Simulation summary

* clean Si(001)-(2×1) under −1.5% biaxial strain, reaction Si2H6(g) → Si2H5* + H* (dissociative adsorption) at the two atoms of one dimer (bare Si and bare Si), lateral cell area of 2.29 nm²: transition-state theory on HSE06-D3(BJ)//r2SCAN+rVV10 (remark: r2SCAN+rVV10 missed its lab check on barriers) log10[k(1000 °C)/s⁻¹], starting from the adsorbed state 10.6
* SiO2(101) (α-cristobalite) with a surface hydroxyl density of 4.9 nm⁻² in the form of single silanols, etch step (*NH)(*O)2SiF + HF(g) + H2O(g) → (*O)2SiF2···*NH2 + H2O(g) (HF adding across the Si-N back bond, with H2O as the proton's relay; NH in place of one of the site's O neighbours), A = 1.63 nm² per surface cell: transition-state theory on r2SCAN+rVV10 (remark: this method missed its lab check on barriers) log10 of the kinetic constant in s⁻¹ for the adsorbed molecule passing over the barrier at 25 °C -3.1, log10 of the kinetic constant in s⁻¹ for the adsorbed molecule passing over the barrier at 250 °C 3.1, log10 of the kinetic constant in s⁻¹ for the adsorbed molecule passing over the barrier at 600 °C 6.4
* strained Si0.5Ge0.5(001)-(2×1):H, lattice-matched in plane to Si (strain −2.0%), reaction Si3H8(g) + H* → SiH3* + Si2H6(g) (exchange with a surface group; the molecule's Si atom gives one of its own H atoms to the leaving group, and takes the surface's) at a surface Si atom, lateral cell area of 2.36 nm²: transition-state theory on r2SCAN+rVV10 (remark: not checked against measurements; a higher saddle may lie on the way; one random arrangement of the alloy) log10[k(800 °C)/s⁻¹], starting from the adsorbed state 3.9, log10[k(1000 °C)/s⁻¹], starting from the adsorbed state 5.3